DFT results

Q: What does DFT-PBE give for a F-for-O substitution (F_O) (next to 1 Ga) in ZnTlGaO₄ [R3m] (1 of 16 replaced)?
A: The cell length a is 3.447 Å, the length of lattice vector c is 26.59 Å, the avg. dopant–NN distance is 2.042 Å and the ΔV_atom/V_atom is 1.872 %.

Task: estimate the DFT-PBE result for Rb₂K₂SeS₄ [Cmm2].
Answer: density 2.514 g/cm³, mean NN distance 2.798 Å, cell length a 9.374 Å, unit-cell parameter b 9.542 Å, length of lattice vector c 6.739 Å and mean separation ⟨d⟩ between rubidium and its 7 closest neighbors 3.424 Å

Task: estimate the PBE+D3(BJ) result for W₃MoS₂O₆ [Cm] (remark: doubtful).
Answer: E_mix (ref. W₃MoS₈ and W₃MoO₈, both Imm2) 48.65 meV/atom

Task: estimate the DFT-PBEsol result for Pt₂Li₃AgH₄ [C2] (remark: doubtful).
Answer: average distance between each Li atom and its closest neighbour 2.125 Å

Task: estimate the DFT-PBEsol result for ordered Sn₀.₇₅Si₀.₂₅ [P3m1].
Answer: average volume per atom 30.6 Å3/atom

Task: estimate the DFT-PBEsol result for a (0001) film of W2Mo5 (about 13 Å thick ({111} on the underlying cubic axes), with Nb for the outermost Mo).
Answer: average DOS within approximately ±0.2 eV of the Fermi level 0.861 states/eV per atom

Task: estimate the PBE+D3(BJ) result for a Br-for-S substitution (Br_S) in SnPtSSe₃ [P3m1] (1 of 4 replaced).
Answer: ΔE_sub 0.02 eV

Task: estimate the DFT (LDA) result for Ag₂AlGaSe₂Te₂ [C2] (remark: doubtful: it includes the strain energy of another functional's geometry).
Answer: E_mix (ref. AgAlSeTe and AgGaSeTe, both I212121) 0.797 meV/atom

Task: estimate the DFT-PBE result for a (10-10) slab of Sc₂AlN₃ [P-3m1] (5.4 Å thin film).
Answer: mean NN distance 1.944 Å, film thickness measured between the outermost atomic centers 4.745 Å and minimum distance between any two atoms 1.818 Å

Task: estimate the AM05 result for Ta substituting for W in WO3 [Pm-3m] (11.1% Ta).
Answer: calculated widest band gap in the vicinity of the Fermi level 0.820 eV and calculated highest occupied to lowest unoccupied eigenvalue gap 0.000 eV
As measured, undoped WO3 (phase not stated) has a band gap of 2.7 eV (indirect, approximate).

Task: estimate the r²SCAN+rVV10 result for an Al-for-Sn substitution (Al_Sn) in inverse spinel magnesium orthostannate [Imma] (1 of 4 replaced).
Answer: total spin magnetic moment of the cell 1 Bohr magnetons and highest spin moment of any atom 0.241 Bohr magnetons

Task: estimate the DFT-PBE result for an O-for-F substitution (O_F) in H₄AsF [P6₃mc] (1 of 6 replaced).
Answer: cell length a 6.244 Å, length of lattice vector c 9.960 Å, avg. dopant–NN distance 0.985 Å and ΔV_atom/V_atom 1.479 %

Task: estimate the r²SCAN+D3(BJ) result for an ultrathin sheet of WSeTe [R3m] (1-layer slab).
Answer: E_form -0.22 eV atom⁻¹

Task: estimate the PBE+D3(BJ) result for the (10-11) surface of LaCu2 [P6/mmm] (13.2 Å film) (remark: doubtful: it includes the strain energy of another functional's geometry).
Answer: specific surface energy 1.35 J/m^2

Q: What does TPSS give for a (1 0 1) slab of rutile germanium oxide [P4₂/mnm] (7.3 Å thin film)?
A: The valence band maximum below the vacuum level is 7.30 eV.

Task: estimate the PBE+D3(BJ) result for the (010) surface of GeSiO4 [Cmmm] (12.3 Å film).
Answer: valence band maximum below the vacuum level 7.76 eV